DFT results

compound  symmetry  system  theory  remark  relaxation energy (charge 0, from the geometry of charge -1) [eV]  Huang Rhys factor (charge 0, from the geometry of charge -1)  effective phonon energy (charge 0, along the 0/-1 configuration coordinate) [meV]  relaxation energy (charge -1, from the geometry of charge 0) [eV]  Huang Rhys factor (charge -1, from the geometry of charge 0)  effective phonon energy (charge -1, along the 0/-1 configuration coordinate) [meV]
zinc-blende GaP  F-43m  vacancy of Ga, net spin 3 μB at charge 0 and 2 μB at charge -1  HISS  the spin is unsure; such values missed their lab check  0.28  20  13  0.39  21  18